Simulation summary

hexagonal lanthanum rhodium platinum phosphide (La2RhPtP2) in P-6m2, (11-20) facet, 8.3 Å thick film / SevenNet-l3i5 (machine-learned potential) / surface energy 1.11 J m⁻²